First-principles data

Within r2SCAN, the (010) surface of SrTaO3 (Pnma) is found to have a surface energy of 1.20 J/m2.
The (001) surface of Li2O (Pnma) was studied in r2SCAN, where its surface energy equals 0.71 J/m2.